Calculated properties

Q: What does r2SCAN give for tetragonal ruthenium oxide (P4_2/mnm) (rutile-type structure, in tension along [100], other stresses relaxed)?
A: The E (small strain) is 95 GPa.

Task: estimate the r2SCAN result for CuZn (Pm-3m) (in tension along [100], other stresses relaxed).
Answer: E (small strain) 24 GPa

Task: estimate the r2SCAN result for hexagonal IrAl3 (P6_3/mmc) (Na3As-type structure, in tension along [2-1-10], other stresses relaxed).
Answer: E (small strain) 132 GPa

Q: What does r2SCAN give for hexagonal zinc(II) sulfide (P6_3mc) (wurtzite structure, in tension along [10-10], other stresses relaxed)?
A: The E (small strain) is 95 GPa.